Computed values

At the DFT (PBEsol) level, LaRu2Si2 in I4/mmm shows a volume of 17.4 Å^3/atom.